Computed values

formula & functional & shortest adatom–Cu bond length at the saddle point of the hop with the lowest activation energy [angstrom] & elevation above the unadsorbed surface's outermost atom at the activated state of the easiest hop [angstrom] & Bader charge in the transition state (TS) of the easiest hop [e] & size of the adatom's Hirshfeld spin moment at the activated state of the easiest hop [μB] \\
\hline
single Pd adatom on the Cu(100) surface & r2SCAN+rVV10 & 2.36 & 1.83 & -0.22 & 0.00 \\